First-principles data

- stannite-type copper zinc germanium selenide, Si atom occupying a Se lattice site (Si_Se), substitution level 1/16: HSE energy of substitution 3.0 eV
- ThPt2 (space group I4/mmm, #139), (001) face, film thickness 14.3 Å: LDA near-Fermi-level density of states (DOS, window half-width ≈ 0.2 eV) 0.338 states/eV per atom
- ZrPt8 (space group I4/mmm, #139): EAM (force field) cell volume per atom 16 Å3/atom
- In2PbF4, neutral vacancy on the Pb sublattice (V_Pb) in a sheet, supercell size: 28 atoms: r²SCAN (remark: doubtful) E_vac − E_CBM 5.1 eV
- WTi3Mo2C6 (space group C2/m, #12): HSE near-Fermi-level density of states (DOS, window half-width ≈ 0.4 eV) 0.247 states/eV per atom
- NbOCl2Br (space group C2), S substituting for Br, 1 in 6: r2SCAN+D3(BJ) a 12.70 Å, length of lattice vector b 3.890 Å, lattice parameter c 10.99 Å, mean nearest-neighbor distance d_NN of the dopant site 2.334 Å, relative variation of the volume per atom -0.285 %
- beta1-Cu3Al (space group Fm-3m, #225), Cd atom occupying an Al lattice site (Cd_Al), substitution level 1/8: GGA-PBEsol energy of substitution 1.0 eV
- CdP2 (space group Pna21), Mg substituting for Cd, 1 in 8: HSE a 9.926 Å, length of lattice vector b 5.434 Å, lattice parameter c 5.209 Å, average bond length at the dopant site (4 nearest neighbors) 2.571 Å, relative variation of the volume per atom -0.213 %
- Ta7V6 (space group R-3m, #166), (10-11) face, film thickness 4.3 Å: r²SCAN surface energy γ 2.9 J m-2
- Zr2ZnN (space group Cmcm, #63), (100) face, film thickness 4.9 Å: HISS (remark: doubtful: it includes the strain energy of another functional's geometry) surface energy γ 2.3 J m-2
- TaTi2Sn2Se10 (space group P3m1, #156): r2SCAN+D3(BJ) a 3.654 Å, lattice parameter c 30.78 Å
- Li2VF6 (space group P42/mnm), Pb substituting for Li, 1 in 8: PBE0 theoretical energy separation between the highest filled and lowest empty states 0.657 eV, net spin magnetic moment per cell 5 μB, highest spin moment of any atom 1.462 μB
- Co3Ga2Ge2 (space group Immm, #71), Rh atom occupying a Co lattice site (Rh_Co) (8-fold site), 16.7% Rh-doped: LDA near-Fermi-level density of states (DOS, window half-width ≈ 0.4 eV) 0.583 states/eV per atom, net spin magnetic moment per cell 0.005 μB, highest spin moment of any atom 0.005 μB
- ordered PtS0.75Te1.25 (space group P3m1, #156), Se atom occupying a Te lattice site (Se_Te) (site 2 of 5), substitution level 1/20: rVV10 energy of substitution 0.0 eV
- Ba8Sn3GeP8 (space group P1): r²SCAN cell volume per atom 32 Å3/atom
- RbBrF (space group I4/mmm, #139): SevenNet-l3i5 (machine-learned potential) C44 4.30 GPa, Hill-averaged Poisson ratio 0.325, isotropic aggregate V_P 2.794 km s⁻¹, S-wave velocity of the polycrystalline material 1.423 km s⁻¹, Debye temperature from elastic constants 155.3 K
- Pt3Cu2Al3 (space group P4mm, #99), neutral Al antisite on the Cu site (Al_Cu) (next to 8 Al and 4 Pt), supercell size: 32 atoms: r²SCAN near-Fermi-level density of states (DOS, window half-width ≈ 0.4 eV) 0.349 states/eV per atom
- Ag3SF2 (space group C2/m, #12), Se atom occupying a S lattice site (Se_S), substitution level 1/5: r²SCAN near-Fermi-level density of states (DOS, window half-width ≈ 0.4 eV) 0.241 states/eV per atom
- ordered In0.25Ga0.75P0.75As0.25 (space group Pm, #6): GGA-PBEsol B_0 75 GPa
- Cu2ZnSnS4 (space group P-42c), neutral S-on-Sn antisite, 32-atom cell, from the pure elements: SevenNet-l3i5 (machine-learned potential) ΔE_f 2.6 eV
- YScPd2Ga2 (space group P-3m1), (11-20) surface, 8.8 Å film: GGA-PBEsol surface energy γ 1.7 J m-2
- Zr3GeO8 (space group I-42m, #121), Cu atom occupying a Ge lattice site (Cu_Ge), substitution level 1/4: r2SCAN+rVV10 net spin magnetic moment per cell 3 μB, highest spin moment of any atom 1.087 μB
- Ge5Si (space group P2_1, #4), Sn atom occupying a Ge lattice site (Sn_Ge) (site 2 of 5), substitution level 1/20: HSE energy of substitution 0.4 eV
- PtZn4Co4 (space group Cm, #8): GGA-PBEsol cell volume per atom 12 Å3/atom
- ordered In0.5Al0.5Se (space group P-1, #2), (100) face, film thickness 4.9 Å: WC valence band maximum below the vacuum level 5.0 eV
- PtTeSe4 (space group P-1, #2), sheet, 2-layer slab: LDA E_vac − E_CBM 5.0 eV
- AgFeZr2F11 (space group C2/m, #12): HSE (remark: doubtful) theoretical maximum bandgap in the neighbourhood of the Fermi energy 3.942 eV
- CuAl2-type AgIn2, Al atom occupying an In lattice site (Al_In), substitution level 1/16: r²SCAN energy of substitution 0.4 eV
- HfZrCTe (space group P6_3mc, #186), neutral Te antisite on the Hf site (Te_Hf), 32-atom supercell, elemental reference states: GGA-PBEsol ΔE_f 5.5 eV
- WSSe (space group Pm, #6), sheet, 2-layer slab: HISS (remark: doubtful) valence band maximum below the vacuum level 5.7 eV
- Pd13Si2 (space group P-1): r2SCAN+SOC (remark: doubtful: it includes the strain energy of another functional's geometry) heat of formation -0.3 eV/atom
- BaSrCd3Hg (space group R3m): rMS-RPBEl (remark: doubtful: it includes the strain energy of another functional's geometry) heat of formation -0.3 eV/atom